Simulation summary

Calculations on the (013) facet of orthorhombic Y₂Ru₂Ga (space group Immm, no. 71) with r²SCAN yield a surface energy σ of 1.46 J m-2.
Calculations on the (131) surface of KNa3Al4Se6 (space group C2/m) with r2SCAN+rVV10 yield a surface energy σ of 0.49 J m-2.